Computed values

Task: estimate the r2SCAN+U result for MnNb3O8 in Cm.
Answer: bulk modulus divided by modulus of rigidity 3.38, longitudinal sound velocity 7.03 km/s, transverse acoustic velocity 3.24 km/s, average speed of sound 3.65 km/s, Debye temperature T_D 453 K and lower limit of lattice thermal conductivity 1.3 W/(m·K)

Q: What does DFT-HSE06 give for C22H18N4O4 in P-1?
A: The calculated direct band gap is 2.43 eV and the bandgap calculated with spin–orbit coupling (SOC) is 2.33 eV.

Task: estimate the DFT-r2SCAN result for the 99Ru Mössbauer spectrum of Ag4Ru6O19 in I23.
Answer: Ru Mössbauer shift δ (w.r.t. Ru metal) 0.15 mm/s, eQV_zz(Ru) 0.48 mm/s and V_zz(Ru) 6.14 ×10²¹ V/m²

Task: estimate the r2SCAN+U+rVV10 result for RbBaCrCl6 in P-31c, trigonal.
Answer: Cr–Cl nearest-neighbor distance 2.37 Å, Ba–Cl nearest-neighbor distance 3.07 Å and Rb–Cl nearest-neighbor distance 3.20 Å

Task: estimate the DFT-HSE06 result for Ag2FeBr4 in I-42m, tetragonal.
Answer: calculated direct band gap 3.18 eV

Q: What does DFT-r2SCAN give for LaCo2Si4 in Pnma, orthorhombic?
A: The Fermi-level DOS projected onto La 5d orbitals (per eV per La atom) is 0.32, the Fermi-level DOS projected onto La 4f orbitals (per eV per La atom) is 0.076, the Fermi-level DOS projected onto Co 3d orbitals (per eV per Co atom) is 0.50 and the Fermi-level DOS projected onto Si 3p orbitals (per eV per Si atom) is 0.14.

Q: What does r2SCAN + SOC give for C15H14N4O in P21?
A: The spin splitting of the valence band is 0.00 meV and the spin-orbit-induced spin splitting in the conduction band is 0.00 meV.

Task: estimate the r2SCAN+rVV10 result for K2LiTe2 in C2/m, monoclinic.
Answer: energy separation ΔE to the next valence band 0.05 eV